First-principles data

We ran r2SCAN+U+rVV10 on 1T-chromium diselenide and found that its density is 5.66 g/cm³, its energy above competing phases is 79 meV/atom and its states at Fermi level is 0.45 per eV per atom.

When K2ZrTe3 (101) (space group P21/m) is calculated with r2SCAN, the surface energy is 0.17 J/m2.

We ran r2SCAN+rVV10 on Ti2Ta4Nb5 (space group P-1) and found that its density is 10.96 g/cm³, its energy above competing phases is 25 meV/atom, its cohesive energy is 6.98 eV/atom and its states at Fermi level is 1.34 per eV per atom.

We ran r2SCAN+rVV10 on Hg4In5Se (space group R-3m) and found that its formation energy is -0.14 eV/atom.

We ran r2SCAN+rVV10 on Cd2Ta2O7 (space group Fd-3m) and found that its formation energy is -2.55 eV/atom.

We ran r2SCAN on CeMnSi2 (space group Cmcm) and found that its shear modulus is 65 GPa and its Young's modulus is 155 GPa.

We ran r2SCAN on Bi3(TeO6)(BO3) (space group P63) and found that its bulk modulus is 70 GPa.

When BiV3O9 (space group C2221) is calculated with r2SCAN, the density is 4.22 g/cm³, the energy above competing phases is 45 meV/atom and the cohesive energy is 5.49 eV/atom.

We ran r2SCAN on inverse perovskite Ti3InN and found that its bulk modulus is 154 GPa.

We ran r2SCAN on Ni6GaSi (space group Fm-3m) and found that its bulk modulus is 222 GPa.

We ran r2SCAN on a neutral vacancy on the Zr sublattice in Zr4InGe7 (space group I-4m2) (in the zirconium-rich limit) and found that its formation energy is 2.97 eV.

When CuZn35O36 (space group P3m1) is calculated with r2SCAN (remark: the magnetic order is undecided), the largest atomic moment is 0.67 μB, the magnetisation is 0.01 T and the lead of parallel spins over the best other order is 0.0 meV per magnetic atom.

When NaNi6Ge4 (space group P-6m2) is calculated with r2SCAN, the mean energy of a set of vacancies is 1.01 eV.

When Ti7RuSi8O28 (space group P1) is calculated with r2SCAN+U, the shear modulus is 72 GPa and the Young's modulus is 189 GPa.

We ran r2SCAN on ordered Sr0.25Ca0.75O (100) (space group I4/mmm) and found that its surface energy is 0.69 J/m2.

When Ba8W16SiO51(TeO3)7 (space group Cm) is calculated with HSE06, the theoretical band gap with spin-orbit coupling is 3.96 eV.

We ran r2SCAN on LaCuS2 (space group P21/c) and found that its theoretical band gap is 1.54 eV.

When Ge3SeS2 (11-22) (space group P3m1) is calculated with band alignment in G0W0 (on r2SCAN's bands) (remark: a learned potential puts a cut that couldn't be used 0.10 J/m² lower), the ionisation energy by G0W0 is 5.14 eV, the electron affinity by G0W0 is 4.41 eV, the margin for making hydrogen at pH 7 by G0W0 is -0.38 eV, the margin for making oxygen at pH 7 by G0W0 is -0.12 eV and the limiting margin for splitting neutral water by G0W0 at the most stable face is -0.38 eV.

When pyrochlore gadolinium ruthenate is calculated with a search for hops corrected in HSE06 (with a learned potential, which alone relaxed some or all structures), the migration barrier for O by vacancies in all three directions, by HSE06 is 0.71 eV.

When Ga2ZrO5 (space group Cmcm) is calculated with r2SCAN, the shear modulus is 63 GPa and the Young's modulus is 167 GPa.

We ran r2SCAN on Lu2ZrO5 (space group C2/c) and found that its net magnetic moment is 0.00 μB/atom.

When KAlO2 (space group Fd-3m) is calculated with r2SCAN+rVV10, the formation energy is -2.76 eV/atom. In experiments on KAlO2 (Pbca), the formation enthalpy is -1141 kJ/mol (298 K).

We ran r2SCAN on NiMo17N36 (space group R3m) and found that its net magnetic moment is 0.00 μB/atom.

We ran r2SCAN on SrNb4O6 (space group P4/mmm) and found that its bulk modulus is 203 GPa.

We ran r2SCAN+U on cobalt dititanate (space group Cmc21) and found that its largest atomic moment is 2.53 μB, its magnetisation is 0.00 T and its lead of parallel spins over the best other order is -26 meV per magnetic atom.

When Bi2MgTe4 (space group R-3m) is calculated with r2SCAN+rVV10, the bulk modulus is 32 GPa.

When CuAu-ordered Ga0.5Al0.5As is calculated with DD-r2SCANH with spin-orbit coupling, the theoretical band gap is 1.88 eV.

We ran r2SCAN on dibarium silicate (001) (space group Pnma) (remark: perhaps lowered by a distortion) and found that its surface energy is 0.71 J/m2.

When TiNi6Zn5 (001) (space group P2/m) is calculated with RPBE, the adsorption energy of H by RPBE is -0.36 eV, the adsorption energy of S by RPBE is -1.30 eV and the adsorption energy of H less that of S by RPBE is 0.94 eV.

When KCuZrS3 (space group Cmcm) is calculated with r2SCAN+rVV10, the bulk modulus is 47 GPa.

When Mn5Al (space group P-3m1) is calculated with r2SCAN, harmonic, the lowest optical phonon at Γ (negative if imaginary) by r2SCAN is 72 cm⁻¹, the highest phonon at Γ without the LO shift by r2SCAN is 327 cm⁻¹, the lowest phonon among the waves that double the cell (negative if imaginary) by r2SCAN is 35 cm⁻¹, the most imaginary phonon (negative, or 0 if there is none) by r2SCAN is 0 cm⁻¹, the top of the phonon spectrum by r2SCAN is 336 cm⁻¹ and the mean phonon frequency by r2SCAN is 179 cm⁻¹.

When Ca8Mn15SnSb16 (space group Cm) is calculated with r2SCAN+rVV10, the largest atomic moment is 4.29 μB, the magnetisation is 0.06 T and the lead of parallel spins over the best other order is -223 meV per magnetic atom.